Ni3Pt4Pd (I4/mmm); MACE-MPA-0 (machine-learned potential); bulk modulus B0 216 GPa
double perovskite Cs2CuBiCl6 (Fm-3m); DFT (r2SCAN); bulk modulus B0 34 GPa
cadmium indium oxide (R3m); DFT (PBEsol); bulk modulus B0 141 GPa
NbAgCu4 (F-43m); HISS; bulk modulus B0 153 GPa
RhFeZr2 (P4/mmm); MACE-MPA-0 (machine-learned potential); bulk modulus B0 141 GPa
Sc4As3S (Cmmm); DFT (PBEsol); bulk modulus B0 96 GPa
yttrium monosulphide (Fm-3m), keeping the LaS lattice; DFT (PBEsol); bulk modulus B0 41 GPa; vs observed: unstrained YS (Fm-3m): bulk modulus 96.95 GPa
Zn2KCsAs2 (P-3m1); PET-OMat-S (machine-learned potential); bulk modulus B0 27 GPa
Pb2Co2Ir2ZrHf (P-4m2); MACE-MPA-0 (machine-learned potential); bulk modulus B0 174 GPa
Cs2N2F (C2/m); PET-MAD-S 1.6 (machine-learned potential); bulk modulus B0 18 GPa
Pb2Cd3SnS6 (P3m1); DFT (PBEsol); bulk modulus B0 71 GPa
ZnRhSi2 (Pmmn); DFT (PBEsol); bulk modulus B0 143 GPa